Calculated properties

compound & space group & functional & DOS within ~0.4 eV of E$_F$ [states/eV per atom] & spin polarization ratio near the Fermi energy [%] & highest spin magnetic moment among all atomic sites [μB] \\
\hline
HfFe$_5$B$_2$ & Immm & LDA & 0.808 & -22.45 & 1.884 \\